Simulation summary

barium strontium aluminum arsenide Ba$_2$SrAl$_2$As$_4$ (C2/m), (010) slab, film thickness 4.2 Å / DFT (r2SCAN) / E$_{vac}$ − E$_{VBM}$ 3.47 eV
TlCdSbBr$_6$ (P312), (11$\bar{2}$0) slab, film thickness 14.3 Å / r2SCAN+rVV10 / E$_{vac}$ − E$_{VBM}$ 6.67 eV
KCN (Pmmn), (001) slab, film thickness 10.5 Å / MVS / E$_{vac}$ − E$_{VBM}$ 6.65 eV
neptunium iodide NpI$_3$ (Cmcm), 2D slab, layer count 2 / rVV10 / E$_{vac}$ − E$_{VBM}$ 5.07 eV